First-principles data

formula, space group, case, method, result
In2RbSe4Tl, "P-6m2, hexagonal", ε_biax = +2% in the (10-10) plane, r²SCAN, static relative permittivity 20.3
Ti2AuB2, Cmmm, -, PBEsol+DMFT, max. long-lived d moment (PM state) 0.092 μB; highest instantaneous on-site magnetic moment of the d electrons 1.591 μB; mass enhancement m*/m 1.113